First-principles data

Calculations on S_O defect in a free-standing SnO monolayer with hybrid DFT (HSE06) (remark: such sites, shapes and spins missed their lab check) yield a net spin moment (charge 0) of 0.0 μB, a distance from the S atom to its nearest neighbour, Sn (charge 0) of 2.61 Å, a Bader charge of the S atom (charge 0) of -1.07 e, a net spin moment (charge -1) of 1 μB, a distance from the S atom to its nearest neighbour, Sn (charge -1) of 2.60 Å and a Bader charge of the S atom (charge -1) of -1.06 e. Calculations on an O atom (bonded to 2 In; 3.74 Å from the defect) at an O vacancy holding one H (charge +1; as H on metal; the missing O was bonded to 3 In; nearest metals In at 2.0 Å, In at 2.1 Å, In at 2.5 Å, Ga at 3.2 Å and In at 3.5 Å) in a-InGaO (In:Ga = 1:1) with DFT (r2SCAN) (remark: such values missed their lab check; a learned potential made the glass) yield a quadrupole coupling C_Q of ¹⁷O of 5.78 MHz and a field-gradient asymmetry η of 0.60. With CCSD(T)//ωB97X-D3(BJ), we obtain for the loss of Cl⁻ from GeHCl$_{2}$ on gas-phase electron attachment to leave neutral GeHCl (remark: not checked against measurements) a thermochemical threshold energy at 0 K of -1.00 eV. With RPBE//rev-vdW-DF2, we obtain for the reaction CFO* → CO* + F* on Co(0001) an activation barrier from the adsorbed reactant of 0.29 eV. With r2SCAN on r2SCAN+rVV10 geometries, we obtain for one Ne atom in densified non-crystalline SiO$_{2}$ (at the bottleneck in one periodic cell, closest contact 2.20 Å between Ne of the gas and O of the glass, opening centred 1.93 Å from the nearest atom of the undisturbed structure) (remark: not checked against measurements; the glass is a bond-switching model) a barrier to permeation (highest point of the easiest path through the glass, relative to the free gas) of 1.27 eV and a barrier to diffusion (highest point of the easiest path through the glass, relative to the lowest site) of 1.22 eV. Calculations on an ordered monolayer of the thiol C4H10S (R-SH → RS* + ½ H2, R = butyl) on bare Pt(111) surface (surface density 3.75 molecules per nm², 1 in each cell) with rev-vdW-DF2 (remark: this kind of calculation missed its lab check; such changes were mostly too negative) yield a change in work function on coating of -2.08 eV. With DFT (r2SCAN), we obtain for an In atom (bonded to 5 O; 3.79 Å from the defect) at an O vacancy holding one H (charge -1; as H on metal; the missing O was bonded to 1 In, 2 Ga and 1 Zn; nearest metals Ga at 1.9 Å, Ga at 2.2 Å, In at 2.3 Å, Ga at 2.9 Å and Zn at 3.0 Å) in low-density non-crystalline InGaZnO$_{4}$ (mass density 4.75 g/cm³) (remark: such values missed their lab check, which had only other elements; a learned potential made the glass; metals trap two of the electrons, and in HSE06 such forms are almost never as stable as charge +1) a quadrupole coupling C_Q of ¹¹⁵In of 200 MHz and a field-gradient asymmetry η of 0.41. Calculations on the reaction CH3N(CH2)CH3* → N(CH3)2* + CH2* on Al-terminated θ-CuAl2(001) with optB88-vdW//rev-vdW-DF2 (remark: the same calculation in rev-vdW-DF2 missed its lab check) yield an activation barrier from the adsorbed reactant of 1.03 eV. With scalar-relativistic ωB97M-V, we obtain for the Al + Sr system (two neutral atoms in free space) (energy: CM frame, scattering: classical, potential: repulsive part, state: lowest found) (remark: not checked against measurements) a momentum-transfer cross section (at 100 eV) of 3.97 Å², a momentum-transfer cross section (at 300 eV) of 2.16 Å², a momentum-transfer cross section (at 1000 eV) of 1.03 Å² and a momentum-transfer cross section (at 3000 eV) of 0.474 Å². Calculations on the SiH$_{4}$ adsorbate on Mo(111) with rev-vdW-DF2 (remark: this method missed its lab check on binding energies; some starts fell apart, so it may be short-lived) yield a harmonic free energy of adsorption at 10 Pa (200 °C) of -0.35 eV, a harmonic free energy of adsorption at 10 Pa (300 °C) of -0.13 eV and a harmonic free energy of adsorption at 10 Pa (400 °C) of 0.08 eV. With scalar-relativistic LDA, we obtain for an isolated pair of neutral Kr and Tl atoms (lowest electronic state found, relative to the separate atoms) (remark: not checked against measurements) an interaction energy (0.35 Å apart) of 9933.0 eV, an interaction energy (0.4 Å apart) of 6860.4 eV, an interaction energy (0.45 Å apart) of 4832.7 eV, an interaction energy (0.5 Å apart) of 3440.4 eV, an interaction energy (0.6 Å apart) of 1859.3 eV and an interaction energy (0.7 Å apart) of 1087.7 eV. With RPBE//rev-vdW-DF2, we obtain for the reaction CNCNC* → CNC* + CN* on Ni(111) (remark: not checked against measurements) a reaction energy (each species adsorbed separately) of -0.06 eV.